First-principles data

[HSE06+SOC] pyrargyrite Ag3SbS3 (space group R3c), holes: thermoelectric power (TEP) at 900 K with doping of 1e+18 per cubic centimetre = 543 μV/K, thermoelectric power (TEP) at 900 K with doping of 1e+19 per cubic centimetre = 346 μV/K, thermoelectric power (TEP) at 900 K with doping of 1e+20 per cubic centimetre = 164 μV/K
[r2SCAN+U] orthorhombic Cr2SiO4 (space group Fddd), for T = 600 K: median speed of heat-carrying phonons along the highest-κ direction = 3.2 km/s, median τph (heat carriers, highest-κ direction) = 3.9 ps
[r2SCAN] 413 MAX phase AlTi4N3: ∂Pa/∂T at constant strain at room temperature = 4.5 MPa/K, thermal pressure coefficient along the b axis at room temperature = 4.5 MPa/K, temperature derivative of thermal pressure in the c direction at room temperature = 4.2 MPa/K
[PBEsol+SOC] epsilon-Fe2N-type W2C: plasma energy ħω_p = 4.5 eV, root-mean-square Fermi velocity = 0.41 ×10⁶ m/s, total density of states at EF (spin up + spin down) = 0.57 per eV per atom, electron-phonon coupling parameter λep = 0.93, electron–phonon transport coupling constant λtr = 0.91, phonon energy at which the cumulative transport electron-phonon coupling reaches half its total = 15 meV
[r2SCAN+rVV10] tetragonal La2Hf2O5Te2 (space group I4/mmm), for T = 600 K: κ-weighted median phonon group velocity for transport along the least conductive direction = 1.9 km/s, median phonon lifetime (heat-carrying modes, minimum-κ direction) = 22 ps
[r2SCAN and r2SCAN+rVV10] rhombohedral TlLuTe2 (space group R-3m): ε∞ = 9.05, ionic permittivity = 11.5, n = 3.01, birefringence δ = 0.120, R (below Eg) = 0.251, high-frequency polarizability α∞ = 22.9 Å³ per formula unit
[r2SCAN] monoclinic MgBe2Se3 (space group Cc), for T = 300 K: cubic force at classical thermal amplitudes (% of harmonic) = 18, Γ_4ph as a percentage of Γ_total for heat-carrying phonons = 6, 100 × κC/(κP + κC) = 1
[r2SCAN+SOC] orthorhombic ZrOF2 (space group Pca2_1), electrons in the conduction band: thermoelectric power (TEP) at 900 K with doping of 1e+18 per cubic centimetre = -856 μV/K, thermoelectric power (TEP) at 900 K with doping of 1e+19 per cubic centimetre = -658 μV/K, thermoelectric power (TEP) at 900 K with doping of 1e+20 per cubic centimetre = -460 μV/K, thermoelectric power (TEP) at 900 K with doping of 1e+21 per cubic centimetre = -261 μV/K